Simulation summary

rev-vdW-DF2 predicts that an ordered monolayer of the thiol C12H26S (R-SH → RS* + ½ H2, R = dodecyl) on clean palladium (111) surface (packing density 5.09 molecules/nm², 1 per supercell) (remark: r2SCAN+rVV10's magnetism here may be an artefact) has a number of gauche defects in the chains of 0 per cell, a mean count of surface attachment bonds of 3 per molecule and a bond length ⟨r(S_mol–Pd_surf)⟩ of 2.40 angstrom.

DFT-r2SCAN gives thallium-doped 4H-SiC (P6_3mc) containing 3.0×10²¹ cm⁻³ of substitutional Tl_C (6.25% of that sublattice) (neutral dopant in a periodic supercell, hexagonal site with 4 Si neighbors, undoped r2SCAN lattice parameters, 3m site symmetry, without SOC) (remark: not checked against measurements; the structure may be peculiar to so small a cell; another form is close in energy, and other methods may prefer it) a theoretical mean energy of the second-lowest impurity band in the gap above the valence band edge of 1.75 eV, a theoretical second-lowest gap impurity band minimum relative to the VBM of 1.36 eV, a theoretical top of the second-lowest impurity band in the band gap, measured from the valence band maximum of 2.03 eV, a fractional occupancy of the second-lowest impurity band within the band gap of 100 %, a fraction on the thallium atom of the second-lowest impurity band in the gap of 31 % and a fraction on the neighbours of Tl of the second-lowest impurity band in the gap of 25 %.

rev-vdW-DF2 gives Al(N(CH3)2)2(acac) adsorbed on the Al/Ru-terminated RuAl(110) surface (acac: acetylacetonate) (remark: this method missed its lab check on binding energies) a Gibbs free energy change on adsorption (harmonic) at 200 °C and 10 Pa of -1.17 eV, a Gibbs free energy change on adsorption (harmonic) at 300 °C and 10 Pa of -0.79 eV and a Gibbs free energy change on adsorption (harmonic) at 400 °C and 10 Pa of -0.41 eV.

DFT-r2SCAN gives an O atom (bonded to 3 Ga; 3.31 Å from the defect) at an O vacancy holding one H (charge -1; as H on metal; the missing O was bonded to 2 Ga and 1 Zn; nearest metals Ga at 1.3 Å, Ga at 1.7 Å, Zn at 2.1 Å, Ga at 3.0 Å and Ga at 3.5 Å) in a-InGaZnO (In:Ga:Zn = 1:4:1) (remark: not checked against measurements; a learned potential made the glass; metals trap two of the electrons, and in HSE06 such forms are almost never as stable as charge +1; without the cell's charged background, about 0.2 eV higher per unit of positive charge; with the core hole its sign may differ) an O 1s BE shift (initial state only) vs. mean O BE of the defect-free film of -0.36 eV and an initial-state oxygen 1s core-electron binding energy minus that of the same atom without the defect of -0.25 eV.